We ran r2SCAN on Ni2GaAl3 (P-4m2) and found that its volume-normalised absorption cross-section of a small spherical particle in water over 400–700 nm is 23 μm²/μm³ and its volume-normalised absorption cross-section of a small spherical particle in water over 700–1350 nm is 1.9 μm²/μm³.